As measured, VO2 (monoclinic) has a band gap of 0.7 eV (semiconducting phase below 67 C). According to PBEsol+DMFT at 600 K with a fixed double counting, paramagnetic, VO₂ (space group Pbcn) (double counting: fixed, kelvin: 600) has a paramagnet's gap by DMFT of 0.0 eV, a mass enhancement by DMFT of 2.2, an electronic heat capacity coefficient γ by DMFT, per formula unit of 18.8 mJ/(mol K²), a paramagnet's largest lasting local moment along one axis by DMFT of 0.7 μB and a largest instantaneous local moment along one axis by DMFT of 1.62 μB.

At the PBE level, SiB₂O₅ (space group C2) shows a density of 1.13 g/cm³ and a cohesive energy of 6.60 eV/atom.

According to r2SCAN, NaLiGeO₃ (space group C2/m) has a formation energy of -2.01 eV/atom.

According to r2SCAN, ordered Mg₀.₅Zn₀.₅O (space group P4/mmm) has a density of 5.30 g/cm³, an energy above competing phases of 47 meV/atom and a cohesive energy of 4.47 eV/atom.

According to HSE06, Ruddlesden-Popper Ba₂SnO₄ (space group I4/mmm) has a theoretical least direct gap of 4.73 eV.

Experiment gives Bi4GeTe7 (P-3m1) a density of 7.638 g/cm³ (trigonal, from X-ray cell). According to rev-vdW-DF2, Bi₄GeTe₇ (space group P3̄m1) has a density of 7.45 g/cm³ and an energy above competing phases of 2 meV/atom.

According to r2SCAN, NbMnBe (space group Cmcm) has a formation energy of -0.12 eV/atom.

According to r2SCAN, Zr6Rh2Cu (space group I4/mcm) has a formation energy of -0.45 eV/atom.